DFT results

With HSE06@PBE, we obtain for rhombohedral CsGeBr3 (R3m) (+2.25% shear strain between [0001] and [11-20]) a calculated band gap of 0.96 eV.
In experiments on MgBr2 (P-3m1), the band gap is 8.2 eV. With HSE06@PBE, we obtain for tetragonal MgBr2 (P42/mnm, no. 136) a calculated band gap of 4.47 eV.